Relaxed structures from a DFT study of the gas-phase abstraction Al(CH3CH(CH3)O)(CH3)2 + NH2 → Al(CH3C(CH3)O)(CH3)2 + NH3

They can include metastable forms and fragments. Learned potentials proposed many of the starting structures.

The products' complex (1 Al, 5 C, 15 H, 1 N and 1 O atoms, doublet), relaxed in ωB97X-D3(BJ):
23
pbc="F F F"
Al 0.177 -0.276 1.169
C 1.572 -0.295 2.545
H 1.195 0.033 3.531
H 1.977 -1.312 2.69
H 2.432 0.349 2.288
C -1.557 -1.14 1.517
H -1.504 -2.231 1.353
H -1.877 -0.997 2.565
H -2.375 -0.768 0.874
C 1.063 0.763 -2.576
H 1.641 1.555 -2.073
H 0.464 1.216 -3.382
H 1.801 0.083 -3.051
C 0.201 0.016 -1.597
H -0.607 1.746 -0.036
C -0.859 -0.906 -2.132
H -1.446 -0.426 -2.931
H -0.401 -1.823 -2.559
H -1.547 -1.233 -1.337
O 0.834 -0.371 -0.463
N -0.381 1.694 0.961
H -1.189 1.987 1.501
H 0.385 2.336 1.145
